Calculated properties

* amorphous In-Ga-Zn oxide (In:Ga:Zn = 1:2:1), In atom (bonded to 6 O at 2.11 to 2.30 Å), defect-free, quenched sample 1: r2SCAN (remark: such values missed their lab check, which had only other elements; a learned potential made the glass) C_Q (e²qQ/h) of ¹¹⁵In -90 MHz, EFG asymmetry parameter η 0.76
* gas-phase dissociative electron attachment e⁻ + CrCp2 → CrCp⁻ + Cp: PBE0-D3(BJ)//ωB97X-D3(BJ) (remark: not checked against measurements) thermochemical threshold at 0 K 2.78 eV
* monoclinic (P21/c) Hf0.5Zr0.5O2 with La on 12.5% of the cation sites and Nb on 12.5% of the cation sites, stress-free, one quasi-random Hf12Zr12La4Nb4O64 cell: HSE06 mean static dielectric constant at fixed strain 24.5, lowest principal static κ at fixed strain 17.9, intermediate principal static dielectric constant (strain-clamped) 23.6, greatest principal value of the static relative permittivity tensor at zero strain change 32.1
* the aqueous cleavage of the Si-O bond of Si(CH3)3-OSi(OH)3 (a cluster model of a silylated oxide or low-k film) by water (helped by H2SO4), 3 further explicit waters, etchant at 1 mol/L, its parts already together, direct path with no adduct: LC-ωPBE-D3(BJ)/SMD//B3LYP-D4 (remark: this method missed its lab check) overall free-energy barrier ΔG‡ (25 °C, largest climb from the reactants or any earlier minimum) 88.2 kJ/mol, decadic logarithm of the Eyring–Polanyi rate per bond in s⁻¹ at 25 °C with the pre-formed etchant complex at 1 mol dm⁻³ -2.7